DFT results

[DD-PBE0 on HSE06 geometries] monoclinic hafnium(IV) oxide, lead incorporated on the hafnium sublattice, charge -1, spin 1/2, about C1 symmetry, nucleus: Hf with 7 O at 1.99 to 2.25 Å, 3.93 Å from the atom with the most spin (remark: this charge is never the stable one; the isotropic part lacks core polarization): ¹⁷⁷Hf isotropic hyperfine parameter a_iso = 6.18 MHz, ¹⁷⁷Hf dipolar HFC A_dip (A∥ = A_iso + 2A_dip) = 0.86 MHz